First-principles data

Compound	Case	Method	Remark	¹H isotropic hyperfine coupling constant [MHz]	¹H hyperfine interaction along the principal axis of weakest coupling [MHz]	Second-strongest principal hyperfine coupling to the hydrogen-1 nucleus [MHz]	Principal value of A(¹H) with the largest magnitude [MHz]
a-InGaZnO4	H atom (neighbours Zn at 1.63 Å (which has 3 O), Zn at 1.74 Å (3 O); nearest O at 2.91 and 2.92 Å; H at 2.21 Å) at an O vacancy holding two H (charge +1; as two H on metals; the missing O was bonded to 1 Ga and 3 Zn; nearest metals Zn at 1.8 Å, Zn at 1.9 Å, Zn at 2.6 Å, Ga at 3.1 Å and In at 3.4 Å)	LAK on r²SCAN geometries	a learned potential made the glass; the structure isn't a minimum in HSE06; this form is never the stable one in HSE06	104	101	102	109